Calculated properties

compound, functional, remark, result
"single Cs atom on S-deficient freestanding monolayer 1T-HfS2, with a closest pair of S atoms removed from the top and bottom surfaces", RPBE on r2SCAN+rVV10 geometries, not checked against measurements, activation energy for penetration of the sheet from the site where it lands 3.95 eV
"Ga/1H-MoTe2 monolayer with one upper-face Te monovacancy (one Ga atom, no substrate)", HSE06+rVV10 on r2SCAN+rVV10 geometries, not checked against measurements, "penetration barrier from above, relative to the landing site 3.70 eV; crossing barrier from the lower face to the upper face, with the landed adatom as initial state 2.00 eV"
single Cs atom on freestanding pristine monolayer GaSe, rev-vdW-DF2 on r2SCAN+rVV10 geometries, not checked against measurements; may not be converged, activation energy for penetration of the sheet from the site where it lands 4.49 eV
one Hf atom on suspended single-layer 1H-WSe2 with one O substituting for Se on the upper side, HSE06+rVV10 on r2SCAN+rVV10 geometries, "not checked against measurements; the top is a crossing of two electronic states; a trap on the path costs more to leave; from below, a trap on the path costs more to leave; the highest hop lies on one face, not in the crossing", "penetration barrier from above, relative to the landing site 2.50 eV; crossing barrier from the lower face to the upper face, with the landed adatom as initial state 0.28 eV"
"one Se atom on free-standing monolayer 1H-WSe2 with two Se vacancies, one in each face and as close as they can be", rev-vdW-DF2 on r2SCAN+rVV10 geometries, "r2SCAN+rVV10 missed the one such barrier measured; bonds of the sheet break open; only between two bound sites, not for getting free; assumes that the spin changes freely; leaving the opening costs more; changing places with one of the sheet's atoms may be far easier; partly strain, at r2SCAN+rVV10's lattice constant", barrier to cross the sheet from the site where it first adsorbs 2.91 eV
"one P atom on free-standing monolayer 1H-MoS2 lacking two S atoms, one from each face and as near each other as possible", r2SCAN+rVV10, "r2SCAN+rVV10 missed the one such barrier measured; bonds of the sheet break open; only between two bound sites, not for getting free; leaving the opening costs more", barrier to cross the sheet from the site where it first adsorbs 2.10 eV
"Pt adatom on freestanding 1H-MoS2 (monolayer, ε = 2% biaxial tension) with one S vacancy on each side, nearest to each other", r2SCAN+rVV10, not checked against measurements; the top is a crossing of two electronic states; leaving the opening costs more, activation energy for penetration of the sheet from the site where it lands 1.37 eV
single Sc atom on freestanding 1H-WS2 monolayer with two adjacent S vacancies in the top S layer, RPBE on r2SCAN+rVV10 geometries, not checked against measurements, "penetration barrier from above, relative to the landing site 5.40 eV; crossing barrier from the lower face to the upper face, with the landed adatom as initial state 3.36 eV"
one N atom interacting with a free-standing 1H-WS2 monolayer containing one V_S on its top face, r2SCAN+rVV10, r2SCAN+rVV10 missed the one such barrier measured; a lower path may be missing; the atom probably desorbs more easily than it passes, "barrier to pass through the sheet from where it lands, from above 7.49 eV; below-to-above crossing barrier from the landing site 2.31 eV"
one Pb atom on free-standing pristine monolayer InSe, rev-vdW-DF2 on r2SCAN+rVV10 geometries, not checked against measurements, activation energy for penetration of the sheet from the site where it lands 1.60 eV
single Zr atom on freestanding 1H-WS2 monolayer with two adjacent S vacancies in the top S layer, HSE06+rVV10 on r2SCAN+rVV10 geometries, "not checked against measurements; from below, a trap on the path costs more to leave", "penetration barrier from above, relative to the landing site 4.94 eV; crossing barrier from the lower face to the upper face, with the landed adatom as initial state 1.61 eV"
one N atom on free-standing monolayer h-BN with a four-atom hole (one N and its three neighbours) whose 6 rim atoms are replaced by O, HSE06-D3(BJ) on r2SCAN+rVV10 geometries, "r2SCAN+rVV10 missed the one such barrier measured; the atom probably desorbs more easily than it passes; changing places with one of the sheet's atoms may be far easier; partly strain, at r2SCAN+rVV10's lattice constant", barrier to cross the sheet from the site where it first adsorbs 0.55 eV